Calculated properties

| Compound | System | Functional | Remark | Adsorption energy of the reacted state relative to the gas-phase molecule (negative if exothermic) [eV] |
|---|---|---|---|---|
| SiH3(NMe2) adsorbed on bare monoclinic ZrO2(001) | coverage 0.93 per nm², reacted: split into SiC2H8N (on O and Zr) and H (on Zr), 1 Si-H bond opened | RPBE-D3//r²SCAN+rVV10 | not checked against measurements; the surface is metastable, as it has a lower form; other products may be lower | -2.02 |